## tetragonal NaMgAs (space group P4/nmm), -1% uniaxial strain along [100]
PBEsol results
energy relative to the unstrained cell: 0.638 meV/atom
uniaxial stress, positive in tension: -0.759 GPa

## monoclinic SnGe₃SSe₃ (space group Pm)
LDA results
mean electron effective mass: 0.18 electron masses